short-circuited W(110)/ZrO2(001)/W(110) capacitor with a polar Pca2_1 film, 8 cation planes thick, bcc W strained to fit the film, abrupt single-domain model, polarization counted from cubic fluorite, with 1 O removed for each outermost cation at its top interface, polarized away from the top interface by TASK on r2SCAN+rVV10 geometries (remark: not checked against measurements) => change in the top electron barrier on going from the stoichiometric to the off-stoichiometric interface -0.33 eV
short-circuited Ru(0001)/Hf0.5Zr0.5O2(111)/Ru(0001) capacitor with a polar Pca2_1 film, 6 cation planes thick, ordered alloy, hcp Ru strained to fit the film, abrupt single-domain model, polarization counted from cubic fluorite, with Sc in place of all the outermost cations and 1/2 O removed for each outermost cation at its top interface, polarized toward the top interface by r2SCAN+rVV10 (remark: not checked against measurements) => change in the top electron barrier on going from the stoichiometric to the off-stoichiometric interface 0.10 eV
wurtzite Al0.67Sc0.33N(0001) film sandwiched between two W(110) electrodes under short-circuit boundary conditions, 8 cation planes thick, ordered alloy with zigzag chains of the rarer cation, bcc W strained to fit the film, abrupt single-domain model, with 2/3 N added for each outermost cation at its top interface, polarized toward the top interface by RPBE on r2SCAN+rVV10 geometries (remark: not checked against measurements) => change in the top electron barrier on going from the stoichiometric to the off-stoichiometric interface 0.47 eV
short-circuited W(110)/HfO2(001)/W(110) capacitor with a polar Pca2_1 film, 8 cation planes thick, bcc W strained to fit the film, abrupt single-domain model, polarization counted from cubic fluorite, with 1 O added for each outermost cation at its top interface, polarized toward the top interface by LDA on r2SCAN+rVV10 geometries (remark: not checked against measurements) => change in the top electron barrier on going from the stoichiometric to the off-stoichiometric interface -0.49 eV
orthorhombic (Pca2_1) ZrO2(001) ferroelectric capacitor with Ti-terminated TiN(111) electrodes at zero bias, 8 cation planes thick, rock-salt TiN strained to fit the film, abrupt single-domain model, polarization counted from cubic fluorite, with 1/2 O added for each outermost cation at its top interface, polarized toward the top interface by r2SCAN+rVV10 (remark: not checked against measurements; a band edge is near the Fermi level in r2SCAN+rVV10, so carriers may spill into the film in the reference capacitor; electrons in the film probably pin an interface's barrier in the reference capacitor) => change in the top electron barrier on going from the stoichiometric to the off-stoichiometric interface 0.11 eV
short-circuited W(110)/Hf0.5Zr0.5O2(001)/W(110) capacitor with a polar Pca2_1 film, 8 cation planes thick, ordered alloy, bcc W strained to fit the film, single domain, polarization counted from cubic fluorite, with Ge in place of all the outermost cations at its top interface, polarized away from the top interface by RPBE on r2SCAN+rVV10 geometries (remark: not checked against measurements; an interface reacted) => change in the top electron barrier on going from the stoichiometric to the off-stoichiometric interface 1.08 eV
a shorted capacitor of polar (Pca21) ZrO2 (001) between Mo(110) electrodes, 8 cation planes thick, bcc Mo strained to fit the film, abrupt single-domain model, polarization counted from cubic fluorite, with 1/2 O removed and 1/2 N added for each outermost cation at its top interface, polarized away from the top interface by PBEsol on r2SCAN+rVV10 geometries (remark: not checked against measurements) => change in the top electron barrier on going from the stoichiometric to the off-stoichiometric interface -0.12 eV
wurtzite AlN(0001) film sandwiched between two Pt(111) electrodes under short-circuit boundary conditions, 8 cation planes thick, fcc Pt strained to fit the film, abrupt single-domain model, with 1/3 N added for each outermost cation at its top interface, polarized away from the top interface by TASK on r2SCAN+rVV10 geometries (remark: not checked against measurements; an electrode reconstructed; an electrode reconstructed in the reference capacitor) => change in the top electron barrier on going from the stoichiometric to the off-stoichiometric interface -0.98 eV
orthorhombic (Pca2_1) Hf0.5Zr0.5O2(001) ferroelectric capacitor with Ta-terminated TaN(111) electrodes at zero bias, thickness 8 cation planes, ordered alloy, NaCl-type TaN strained to the film, abrupt single-domain model, cubic fluorite as the polarization reference, top interface with 1/2 additional F per outermost cation, polarization up (toward the top) by RPBE on r2SCAN+rVV10 geometries (remark: not checked against measurements; an electrode reconstructed; an electrode reconstructed in the reference capacitor) => change in the top electron barrier on going from the stoichiometric to the off-stoichiometric interface -0.93 eV
orthorhombic (Pca2_1) HfO2(001) ferroelectric capacitor with Ti-terminated TiN(111) electrodes at zero bias, 8 cation planes thick, rock-salt TiN strained to fit the film, abrupt single-domain model, polarization counted from cubic fluorite, with 1/2 O removed and 1/2 N added for each outermost cation at its top interface, polarized toward the top interface by LDA on r2SCAN+rVV10 geometries (remark: not checked against measurements; a band edge is near the Fermi level in r2SCAN+rVV10, so carriers may spill into the film; electrons in the film probably pin an interface's barrier) => change in the top electron barrier on going from the stoichiometric to the off-stoichiometric interface -0.77 eV
orthorhombic (Pca2_1) Hf0.5Zr0.5O2(001) ferroelectric capacitor with N-terminated TiN(111) electrodes at zero bias, 8 cation planes thick, ordered alloy, rock-salt TiN strained to fit the film, abrupt single-domain model, polarization counted from cubic fluorite, with 1/2 O added and 1/2 H added for each outermost cation at its top interface, polarized away from the top interface by LDA on r2SCAN+rVV10 geometries (remark: not checked against measurements; an electrode reconstructed; an electrode reconstructed in the reference capacitor) => change in the top electron barrier on going from the stoichiometric to the off-stoichiometric interface 0.52 eV
short-circuited Mo(110)/HfO2(001)/Mo(110) capacitor with a polar Pca2_1 film, 8 cation planes thick, bcc Mo strained to fit the film, abrupt single-domain model, polarization counted from cubic fluorite, with 1/2 O added and 1/2 H added for each outermost cation at its top interface, polarized toward the top interface by PBEsol on r2SCAN+rVV10 geometries (remark: not checked against measurements) => change in the top electron barrier on going from the stoichiometric to the off-stoichiometric interface -0.59 eV
a shorted capacitor of polar (Pca21) Hf0.5Zr0.5O2 (001) between Si-ended CoSi2(001) electrodes, 8 cation planes thick, ordered alloy, fluorite-type CoSi2 strained to fit the film, abrupt single-domain model, polarization counted from cubic fluorite, with 1/2 O added for each outermost cation at its top interface, polarized toward the top interface by RPBE on r2SCAN+rVV10 geometries (remark: not checked against measurements; the electrode is strained by up to 5.1%) => change in the top electron barrier on going from the stoichiometric to the off-stoichiometric interface -0.42 eV
short-circuited Ru(0001)/HfO2(111)/Ru(0001) capacitor with a polar Pca2_1 film, 6 cation planes thick, hcp Ru strained to fit the film, abrupt single-domain model, polarization counted from cubic fluorite, with 1/2 O added for each outermost cation at its top interface, polarized toward the top interface by PBEsol on r2SCAN+rVV10 geometries (remark: not checked against measurements) => change in the top electron barrier on going from the stoichiometric to the off-stoichiometric interface 0.44 eV
wurtzite Al0.67Sc0.33N(0001) film sandwiched between two Mo(110) electrodes under short-circuit boundary conditions, 8 cation planes thick, ordered alloy with zigzag chains of the rarer cation, bcc Mo strained to fit the film, abrupt single-domain model, with 1/3 N removed and 1/3 O added for each outermost cation at its top interface, polarized away from the top interface by RPBE on r2SCAN+rVV10 geometries (remark: not checked against measurements) => change in the top electron barrier on going from the stoichiometric to the off-stoichiometric interface 0.01 eV
a shorted capacitor of wurtzite Al0.67Sc0.33N (0001) between Ti-ended TiN(111) electrodes, 8 cation planes thick, ordered alloy with zigzag chains of the rarer cation, rock-salt TiN strained to fit the film, single domain, with 1/3 F added for each outermost cation at its top interface, polarized away from the top interface by LDA on r2SCAN+rVV10 geometries (remark: not checked against measurements; the electrode is strained by up to 5.6%; an interface reacted; a band edge is near the Fermi level in r2SCAN+rVV10, so carriers may spill into the film) => change in the top electron barrier on going from the stoichiometric to the off-stoichiometric interface -0.46 eV
orthorhombic (Pca2_1) Hf0.5Zr0.5O2(001) ferroelectric capacitor with O-terminated IrO2(100) electrodes at zero bias, 8 cation planes thick, ordered alloy, rutile IrO2 strained to fit the film, abrupt single-domain model, polarization counted from cubic fluorite, with 1/2 N added for each outermost cation at its top interface, polarized toward the top interface by RPBE on r2SCAN+rVV10 geometries (remark: not checked against measurements; the reference film became distorted at an interface) => change in the top electron barrier on going from the stoichiometric to the off-stoichiometric interface 0.89 eV
a shorted capacitor of wurtzite AlN (0001) between Ru(0001) electrodes, 8 cation planes thick, hcp Ru strained to fit the film, abrupt single-domain model, with 1/3 N removed for each outermost cation at its top interface, polarized away from the top interface by r2SCAN+rVV10 (remark: not checked against measurements; sensitive to the k-mesh in the reference capacitor) => change in the top electron barrier on going from the stoichiometric to the off-stoichiometric interface -0.65 eV
orthorhombic (Pca2_1) Hf0.5Zr0.5O2(001) ferroelectric capacitor with O-terminated RuO2(100) electrodes at zero bias, 8 cation planes thick, ordered alloy, rutile RuO2 strained to fit the film, abrupt single-domain model, polarization counted from cubic fluorite, with 1/2 O removed and 1/2 F added for each outermost cation at its top interface, polarized away from the top interface by RPBE on r2SCAN+rVV10 geometries (remark: not checked against measurements; sensitive to spin; sensitive to spin in the reference capacitor; the reference film became distorted at an interface) => change in the top electron barrier on going from the stoichiometric to the off-stoichiometric interface -0.52 eV
shorted Hf0.5Zr0.5O2-based FeCAP (Pca21 phase, (111) orientation) with Pt(111) electrodes, 6 cation planes thick, ordered alloy, fcc Pt strained to fit the film, abrupt single-domain model, polarization counted from cubic fluorite, with 1/2 N added for each outermost cation at its top interface, polarized away from the top interface by RPBE on r2SCAN+rVV10 geometries (remark: not checked against measurements; an electrode reconstructed; an electrode reconstructed in the reference capacitor) => change in the top electron barrier on going from the stoichiometric to the off-stoichiometric interface 0.43 eV